Formula  Space group  Case  Method  Result
KNO2  Imm2  -  DFT-HSE06  theoretical band gap 4.48 eV
ZrIrSb  F-43m  -  r2SCAN+rVV10  net moment 0.00 μB/atom
(010) LaIr surface  Cmcm  -  r2SCAN+rVV10  surface energy 0.98 J/m2
TlMgCl3  P63/mmc  -  r2SCAN+rVV10  volume 24.8 Å³/atom
NaSiBO4  I-4  Vac_Si (q = 0) defect, Si-rich  DFT-r2SCAN  defect formation energy 13.67 eV
Tl2BeSiO4  R3  -  DFT-r2SCAN  volume 13.2 Å³/atom
ReIr  Pmma  (101) surface  DFT-PBE  work function 4.75 eV
oxygen-bridged silicon dimer functionalized with H3C– (left) and –OCH3 (right)  -  -  VASP (PBE, initial state)  O 1s shift 0.03 eV; Si 2p shift of the left atom 0.42 eV
BaCaSi2  Pmmn  (001) surface  DFT-PBE  surface energy 0.21 J/m2
SiO2: α-quartz with 1 B, 2 O and 1 H added, structure b1cd42  -  -  DFT-r2SCAN  energy from the start -14.52 eV
Pb4PtZr3O12  R3c  K_Pb defect  r2SCAN, against HSE06's band edges  defect's acceptor level, above the valence-band top 0.49 eV; defect's deepest level, from the nearer band edge 0.49 eV
SrPbSnF6  Cmcm  -  r2SCAN+rVV10  volume 17.3 Å³/atom
MgGeTe2  P-3m1  (01-11) surface  r2SCAN+rVV10  ionization energy 4.69 eV
(111) Nb3B3C surface  Cmcm  -  DFT-r2SCAN  work function 4.06 eV
beryllium-doped GaP with a dopant concentration of 10^17.7 cm⁻³, annealed at 500 °C after growth at 900 °C, an anion share of 0.45 and a hydrogen partial pressure of 10^−2 bar  -  -  HSE (33% exact exchange) with charged-cell correction  acceptor level 0.0392 eV
Li3OBr  Cmcm  -  DFT-r2SCAN  theoretical band gap 4.11 eV